Calculated properties

Calculations on the second transition state for hydrolysis of the Si–O bond in the SiO2 cluster model Si(OH)F2-OSiH3 in water (6 further explicit waters, in pure water, associative path; at this point: H transfer) with B3LYP-D4/C-PCM yield a silicon–oxygen separation along the bond to the leaving group of 1.654 angstrom and an abs(ν_imag) of 381 cm-1. With B3LYP-D4/C-PCM, we obtain for the first transition state in the aqueous cleavage of the Si-O bond of SiF3-OHf(OH)3 (a cluster model of a silicate of Hf) by F⁻ (3 further explicit waters, etchant at 1 mol/L, associative path; at this point: Si-F forms) a silicon–oxygen separation along the bond to the leaving group of 1.572 angstrom, an abs(ν_imag) of 109 cm-1, a forming Si–F bond distance of 2.340 angstrom and an entering group–reaction centre–leaving group angle of 84 degrees. With B3LYP-D4/C-PCM, we obtain for the first transition state in the aqueous cleavage of the Si-O bond of SiF3-OTi(OH)3 (a cluster model of a silicate of Ti) by HF2⁻ (3 further explicit waters, etchant at 1 mol/L, associative path; at this point: Si-F forms and H transfer) a silicon–oxygen separation along the bond to the leaving group of 1.573 angstrom, an abs(ν_imag) of 136 cm-1, a forming Si–F bond distance of 2.506 angstrom and an entering group–reaction centre–leaving group angle of 81 degrees. With B3LYP-D4/C-PCM, we obtain for TS2 for Si–O cleavage in Si(OSiH3)F2-OSiH3 (SiO2 cluster model) by F⁻ in water (1 further explicit water, etchant at 1 mol/L, associative path; at this point: Si-O forms) a silicon–oxygen separation along the bond to the leaving group of 1.694 angstrom, an abs(ν_imag) of 67 cm-1, a forming Si–O bond distance of 2.876 angstrom and an entering group–reaction centre–leaving group angle of 80 degrees. Calculations on the transition state of the gas-phase ligand exchange Rh(C2H4)2(acac) + SiH2Cl2 → Rh(C2H4)2Cl + SiH2ClOC(CH3)(CHC(CH3)(O)) (singlet path; acac: acetylacetonate) with ωB97X-D3(BJ) yield a forming Si–O bond length of 1.80 angstrom and a Mayer bond order of the developing silicon–oxygen bond of 0.68. Calculations on the intermediate minimum on the reaction profile for Si–O scission by OH⁻ in the water-solvated SiO2 model cluster Si(OH)3-OSiH3 (6 further explicit waters, etchant at 1 mol/L, associative path; at this point: adduct) with B3LYP-D4/C-PCM yield a silicon–oxygen separation along the bond to the leaving group of 1.790 angstrom. With B3LYP-D4/C-PCM, we obtain for the intermediate in the aqueous cleavage of the Si-O bond of Si(OH)3-OAs(OH)2 (a cluster model of arsenic-doped oxide) by HO2⁻ (keeping its O-O bond) (3 further explicit waters, etchant at 1 mol/L, associative path; at this point: adduct) a silicon–oxygen separation along the bond to the leaving group of 1.696 angstrom. With B3LYP-D4/C-PCM, we obtain for Int-1 of the acidic (H3O⁺) hydrolysis of Si–O in the SiO2 model cluster Si(OH)F2–OSiH3 (aqueous) (4 further explicit waters, etchant at 1 mol/L, associative path; at this point: adduct) a silicon–oxygen separation along the bond to the leaving group of 1.638 angstrom. With B3LYP-D4/C-PCM, we obtain for the transition state in the aqueous cleavage of the Si-O bond of Si(CH=CH2)(CH3)2-OSiH3 (a cluster model of a silylated oxide or low-k film) by water (3 further explicit waters, in pure water, direct path with no adduct; at this point: Si-O forms, Si-O breaks and 4 H transfers) a silicon–oxygen separation along the bond to the leaving group of 2.045 angstrom, an abs(ν_imag) of 251 cm-1, a forming Si–O bond distance of 1.830 angstrom and an entering group–reaction centre–leaving group angle of 169 degrees. Calculations on the second transition state in the aqueous cleavage of the Si-O bond of Si(OSiH3)(OH)F-OSiH3 (a cluster model of SiO2) by two HF (3 further explicit waters, etchant at 1 mol/L, its parts already together, associative path; at this point: 3 H transfers) with B3LYP-D4/C-PCM yield a silicon–oxygen separation along the bond to the leaving group of 1.822 angstrom and an abs(ν_imag) of 439 cm-1. With ωB97X-D3(BJ), we obtain for the reactant complex of the gas-phase silylation Ir(acac)(CO)2 + Si2Cl6 → Ir(SiCl3)(CO)2 + SiCl3OC(CH3)(CHC(CH3)(O)) (singlet; acac: acetylacetonate) a silicon–oxygen distance for the bond that the reaction forms of 4.03 angstrom and a Mayer bond order for the silicon–oxygen bond established in the course of the reaction of 0.00. With B3LYP-D4/C-PCM, we obtain for TS1 (aqueous Si–O cleavage by HF2⁻, Si(OSiH3)(OH)2-OSiH3 cluster model of SiO2) (no further explicit waters, etchant at 1 mol/L, associative path; at this point: Si-F forms) a silicon–oxygen separation along the bond to the leaving group of 1.675 angstrom, an abs(ν_imag) of 147 cm-1, a forming Si–F bond distance of 2.165 angstrom and an entering group–reaction centre–leaving group angle of 177 degrees.